the gas-phase reaction Bi(OH) → Bi + OH was studied in PBE0-D3(BJ), where its reactant Bi-O distance to the leaving group equals 2.073 Å, its sum of Wiberg-Mayer bond orders to the leaving ligand equals 0.89, its relaxed force constant of the cleaved bond, before cleavage equals 273 N/m, its Σq_Bader over the atoms of the leaving ligand, reactant state equals -0.58 e and its unrelaxed electronic dissociation energy equals 273 kJ mol⁻¹. The band of the antisymmetric Al-C stretch of CH3 bonded to Al (mixed with the rock of CH3 bonded to Al; one mode per cell) at the reacting site after the step Si-H* + AlMe3 → Si-AlMe2* + CH4 on H/Si(100)-(2×1) at 1 ML coverage (one H on each dimerized Si) (in-plane cell area of 1.2 nm²) was studied in r2SCAN+rVV10 (remark: not checked against measurements; this method's intensities are noisy on Si and Ge, and weak ones by twofold or more; the product may have lower forms), where its infrared band strength per cell for out-of-plane polarisation equals 0.2 km/mol. Within rev-vdW-DF2, the splitting of surface-bound CHNH2 into surface-bound CNH2 and one hydrogen adatom on the silicon/titanium-terminated (131) face of C54 TiSi2 (a-axis shortest, c-axis longest) (remark: not checked against measurements) is found to have a ΔE_rxn (species adsorbed separately) of 0.20 eV. Within DD-r2SCAN, interstitial O in wurtzite GaN in P63mc (net spin 1 μB at charge -1 and 0 μB at charge -2, in a metastable form at charge -2) (remark: one charge is never the lowest (negative U); such barriers missed their lab check, and real ones can be far lower) is found to have an electron capture barrier Eb (classical, CCD, initial charge state q = -1) of 0.06 eV, a nonradiative electron capture barrier in the Marcus approximation, charge state -1 before capture of 0.04 eV and a nonradiative hole capture barrier in the Marcus approximation, charge state -2 before capture of 0.42 eV. W on Ta's site in TaSi2 in P6222 was studied in PBEsol + defect scattering theory (remark: not checked against measurements), where its average residual resistivity per at.% over crystal directions, dilute limit equals 13.6 μΩ cm per at.%. Within LDA, ZB Al0.67Sc0.33N with O at 12.5% of the anion sites and charge-balancing vacancies at 4.17% of the cation sites (no applied stress, one SQS realization with cell contents Al30Sc16N42O6) (remark: not checked against measurements) is found to have a total energy difference with respect to the wurtzite phase of 109.3 meV per formula unit. interstitial O impurity at the asymmetric Σ75 grain boundary (3 -4 0)/(2 -11 10) of bcc W, misorientation angle 52.2° (number 106 of 117 candidate sites, most stable first, ranked by a machine-learned force field, solute areal density 0.66 nm⁻²) was studied in r2SCAN + Landauer transport (remark: this method missed its lab check on pure metals' clean boundaries; it moved off that site as it relaxed), where its solute-induced increase in specific grain boundary resistance equals 0.070 fΩ m², its Sharvin-corrected specific resistance equals 1.69 fΩ m², its ⟨R⟩ for electrons impinging from the (3 -4 0) grain equals 57.8 %, its ⟨R⟩ for electrons impinging from the (2 -11 10) grain equals 58.2 % and its G/A (Landauer) equals 0.3424 ×10¹⁵ S/m². Si–O bond cleavage in Si(OSiH3)2(OCH3)-OSiH3 (a cluster model of SiO2) by HF together with H3O⁺ in aqueous solution (reactants plus 3 explicit H2O, preformed etchant complex conc. 1 M, associative mechanism) was studied in ωB97M-V/SMD//B3LYP-D4 (remark: this method missed its lab check), where its electronic complexation energy (reactant complex minus separated reactants) equals -40.0 kJ mol⁻¹, its electronic energy change from the isolated reactants to the first TS (silicon–fluorine bond formation and 3 hydrogen transfers) equals -8.6 kJ mol⁻¹, its electronic energy of the first intermediate (adduct) relative to the separated reactants equals -58.6 kJ mol⁻¹, its ΔE_elec of transition state TS2 (2-fold H transfer) vs. separated reactants equals -25.9 kJ mol⁻¹, its relative electronic energy of the second intermediate (adduct, separated reactants set to zero) equals -40.1 kJ mol⁻¹ and its ΔEel of the Si–O bond-breaking transition state TS3 vs. separated reactants equals -39.4 kJ mol⁻¹. Al_Lu in Al3Lu in No. 221 was studied in r2SCAN + dilute-defect thermodynamics with r2SCAN vibrations (remark: not checked against measurements), where its log10 of the equilibrium defect site fraction (per lattice site) at 400 °C, on-stoichiometry equals -12.4, its log10 of the equilibrium defect concentration per lattice site at 400 °C with 0.2 at.% excess Al equals -2.9 and its log10 of the equilibrium defect concentration per lattice site at 400 °C with 0.2 at.% excess Lu equals -24.4. the Σ17(410)[001] STGB in rocksalt MgO was studied in HSE06 (remark: not checked against measurements), where its W_sep equals 1.09 J m-2. An O atom (bonded to 2 In, 1 Ga and 1 Zn at 1.87 to 2.35 Å) in amorphous In-Ga-Zn oxide (In:Ga:Zn = 3:1:1) (defect-free, quenched sample 2) was studied in HSE06 on r2SCAN geometries (remark: such values missed their lab check; a learned potential made the glass), where its nuclear quadrupole coupling constant C_Q of ¹⁷O equals 2.93 MHz. the FeO + Cl⁻ channel of DEA to gaseous FeOCl was studied in B2GP-PLYP-D3(BJ)//ωB97X-D3(BJ) (remark: not checked against measurements; the double hybrid and the other functionals disagree; a ground state's spin is unsure), where its thermochemical threshold at 0 K equals 1.15 eV. The reaction C6H4N3* + H2O → benzotriazole + OH* at a full inhibitor layer of benzotriazole (bound by benzotriazole → C6H4N3* + ½ H2; 4.7 per nm²) on clean (111) surface of copper (A = 1.48 nm² per cell) was studied in RPBE//r2SCAN+rVV10 (remark: r2SCAN+rVV10 missed its lab check on layers' densities and losses; includes a rearrangement of the surface), where its energy barrier with respect to the adsorbed state equals -0.02 eV. Within HISS, one F atom replacing one O atom in a-InGaZnO4 (at an O position whose bonds measured 1.85 and 1.86 Å to Ga and 2.11 Å to Zn before the defect was introduced) (remark: a learned potential made the glass; not checked against measurements; one site in one model) is found to have a reaction energy for filling the oxygen vacancy with ½F2 (charge state 0 → +1, Fermi level at the CBM, negative if favorable) of -4.52 eV and a reaction energy for filling the oxygen vacancy with ½F2 (charge state +2 → +1, Fermi level at the CBM, negative if favorable) of -5.29 eV. Within ωB97M-V/C-PCM//B3LYP-D4, the aqueous cleavage of the Si-H bond of SiH(SiH3)2-H (a cluster model of silicon) by HF with H3O⁺ (3 additional explicit water molecules, 1 M preassociated etchant, direct pathway without adduct formation) (remark: this method missed its lab check) is found to have a Gibbs free energy of activation ΔG‡ at 25 °C for the greatest climb from the reactants or any previously reached minimum of 112.0 kJ mol⁻¹ and a log10 of the reaction rate per bond in 1/s from the Eyring equation at 25 °C with the preassociated etchant complex at 1 M of -6.8. The reaction O-H* + Mo(cht)(CO)3 → O-Mo(CO)3(cht·H)* (Mo(cht)(CO)3 = tricarbonyl(cycloheptatriene)molybdenum) at a full inhibitor layer of acetic acid (bound by AcOH + OH* → C2H3O2* + H2O; 3.4 per nm²), less one molecule per cell, on amorphous SiO2 with 4.1 OH per 100 Å² of surface (surface cell area 1.45 nm², p = 10 Pa) was studied in transition-state theory on HSE06-D3(BJ)//r2SCAN+rVV10 (remark: not checked against measurements; one patch of a glass that a learned potential made; the slab has a lower form; with estimated vibrations), where its Arrhenius activation energy for reaction from the adsorbed state (250 °C) equals 1.22 eV, its common logarithm of the forward reaction rate coefficient (per second, from the adsorbed state) at 250 °C equals -0.2, its log10(k_rev/s⁻¹) at 250 °C equals 4.7 and its lg(rf / s⁻¹) per site, reverse reaction excluded, T = 250 °C equals -6.9. Within r2SCAN+rVV10//rev-vdW-DF2, BI* → B* + I* on Mo(110) (remark: not checked against measurements) is found to have a ΔE_rxn (species adsorbed separately) of -1.10 eV. Within LAK on r2SCAN geometries, 4H-SiC (space group P6₃mc) in which Al replaces 2.78% of the Si atoms (1.3×10²¹ cm⁻³) (charge-neutral periodic doping, hexagonal site bonded to 4 carbon atoms, cell fixed to the undoped r2SCAN lattice, dopant site symmetry 3m, no spin-orbit interaction) (remark: the same calculation in HSE06 missed its lab check; another form is close in energy, and other methods may prefer it) is found to have a m_opt (pristine host, rigid-band model, equal hole density) of 1.06 mₑ and an unscreened plasma frequency ħω_p (rigid-band model of the undoped host, same hole density) of 1.32 eV. Within r2SCAN+rVV10, the reaction Cl* + H* → HCl(g) (recombinative desorption) at two bonded surface atoms (Ge-Cl and Ge-H) on H-terminated Ge(110) except at the reaction site (A = 1.36 nm² per surface cell) (remark: this method missed its lab check on barriers) is found to have an activation barrier of 2.00 eV, a reverse barrier height with respect to the products in their adsorbed state of 0.14 eV and an energetic span δE, max(Ej − Ei) with state j after state i, desorption included of 2.13 eV. An O atom (neighbours Ga at 1.94 Å (which has 5 O), In at 2.07 Å (5 O), In at 2.09 Å (5 O); 2.44 Å from the defect) at interstitial H (charge -1; as H on metal; nearest metals In at 1.8 Å, In at 2.3 Å, In at 2.4 Å, Zn at 2.7 Å and In at 3.4 Å) in amorphous indium gallium zinc oxide with an atomic ratio of In:Ga:Zn = 5:1:3 was studied in r2SCAN ΔSCF (remark: not checked against measurements; a learned potential made the glass; usually not the lowest form at this charge; includes a lasting rearrangement of the glass; without the cell's charged background, about 0.2 eV higher per unit of positive charge), where its O 1s chemical shift in binding energy, referenced to the average of all O sites in the defect-free film equals -0.79 eV. an O vacancy near the interface of amorphous SiO2 on amorphous InGaZnO4 (0.7 Å into the amorphous InGaZnO4 from interface 2, total charge +1, reaction: H in the O vacancy → the vacancy + H on a nearby anion) was studied in HISS (remark: one path at one site in one model; the reactants have a lower arrangement; the products have a lower arrangement; not checked against measurements), where its energy of the final state relative to the initial state equals 0.53 eV. Within scalar-relativistic PBE0, a single gas-phase pair of neutral Mn and Lu atoms (lowest electronic state found, relative to the separated-atom limit) (remark: not checked against measurements) is found to have an E_int at R = 2.2 Å of -0.029 eV. a single gas-phase pair of neutral Si and Cu atoms (lowest electronic state found, relative to the separated-atom limit) was studied in scalar-relativistic ωB97M-V (remark: not checked against measurements), where its E_int at R = 1.1 Å equals 33.70 eV, its E_int at R = 1.2 Å equals 21.10 eV, its E_int at R = 1.3 Å equals 13.09 eV, its E_int at R = 1.4 Å equals 7.828 eV, its E_int at R = 1.5 Å equals 4.120 eV and its E_int at R = 1.6 Å equals 1.632 eV. Within PBEsol on HSE06 geometries, the model's 4 O atoms bonded to two Hf in the amorphous HfO2 in a stack of overlayer of HfO2 on (001)-oriented InAs terminated by indium atoms (remark: atoms' shifts narrowly missed their lab check; one small model of the interface) is found to have a mean initial-state O 1s core-level shift (CLS), referenced to the average BE inside the a-HfO2 of -0.47 eV, a minimum initial-state ΔBE(O 1s) vs. mean line in the a-HfO2 interior of -0.65 eV and a maximum O 1s binding-energy shift in the initial-state approximation, referenced to the mean in the amorphous HfO2 interior of -0.32 eV. the reaction Mo(NH)Cl4* → MoNCl4* + H* on Mo/N-terminated β-Mo2N(001) was studied in harmonic transition-state theory on r2SCAN+rVV10//rev-vdW-DF2 (remark: the same calculation in rev-vdW-DF2 missed its lab check on barriers; only an estimate, as no saddle converged; further bonds break past the saddle), where its log10(kf/s⁻¹) at 200 °C equals -3.1, its log10(kf/s⁻¹) at 300 °C equals 0.0, its log10(kf/s⁻¹) at 400 °C equals 2.1 and its 300 °C reverse rate constant per site at unit coverages, log10(k/s⁻¹) equals 0.9. Within PBEsol on rescaled r2SCAN geometries, O_i in Ta in No. 229 (p(H2O) = p(H2) = 1 bar, assuming no compound formation) (remark: the same calculation in r2SCAN missed its lab check on heats of solution; beyond the dilute limit, so only a formal value) is found to have a log10 of the equilibrium concentration of dissolved O in atoms per host atom at 100 °C of 16.6, a log10 of the equilibrium concentration of dissolved O in atoms per host atom at 400 °C of 8.5 and a log10 of the equilibrium concentration of dissolved O in atoms per host atom at 800 °C of 4.9. A surface O atom (bonded to 2 Hf, and to Si of the adsorbate; 0.1 Å above the adsorbate-free surface's top heavy atom) beside reacted SiCl4 (split into Cl3Si (on Hf and O) and Cl (on Hf)) on bare m-HfO2(-111) surface (adsorbate coverage of 0.76 per nm²) was studied in HSE06 ΔSCF on r2SCAN+rVV10 geometries (remark: its lab check passed, but had no case like this; other products may be lower), where its O 1s core-electron binding energy (CEBE) from the adsorbate-free substrate's vacuum level on a scale anchored to one measured line equals 537.03 eV and its EB(O 1s) − EB(substrate O 1s) equals 1.54 eV. gaseous NCl3 (name: nitrogen trichloride) was studied in ωB97M-V//ωB97X-D3(BJ), where its energy of the optimised cation relative to the vertically ionised molecule equals -0.86 eV and its change in the anion's energy on relaxing from the neutral's geometry (the anion is much stretched) equals -1.41 eV. (2,4-dimethylpentadienyl)(ethylcyclopentadienyl)ruthenium adsorbed on amorphous Si3N4 with 4.3 NH2 and 4.3 NH per nm² (intact molecule, surface coverage 0.86 nm^-2) was studied in rev-vdW-DF2//r2SCAN+rVV10 (remark: not checked against measurements; one small patch, and a learned potential made the glass; the surface is metastable, as it has a lower form), where its ΔE_ads (negative means binding) equals -0.84 eV. Within RPBE//rev-vdW-DF2, loss of one Br atom from adsorbed Al(CH3)BrCl to the surface, forming Al(CH3)Cl* and Br*, on Al-terminated Al3Ta(110) is found to have a forward barrier Ea,fwd, referenced to the adsorbed reactant of 0.34 eV and a transition-state energy referenced to the vapour-phase reactant of -0.84 eV. Within optB88-vdW//r2SCAN+rVV10, the reaction [CH3O]* + Ru(EtCp)2 → EtCp* + [CH3O]Ru(EtCp) (Ru(EtCp)2 = bis(ethylcyclopentadienyl)ruthenium) at a full inhibitor layer of trimethoxy(propyl)silane (bound by Si(nPr)(OMe)3 → SiC5H13O2* + CH3O*; 1.7 per nm²), less one molecule per cell, on clean (100)-oriented TiN surface (A = 1.78 nm² per cell) (remark: not checked against measurements; an unconfirmed saddle; its electronic state is in doubt) is found to have a saddle-point energy relative to the isolated reactants of 1.17 eV and an energy barrier with respect to the adsorbed state of 2.33 eV. Within ωB97M-V//ωB97X-D3(BJ), the gas-phase dissociation HfCl2Br⁺ → HfClBr + Cl⁺ (remark: not checked against measurements; spin-contaminated) is found to have an E_diss at 0 K of 10.31 eV.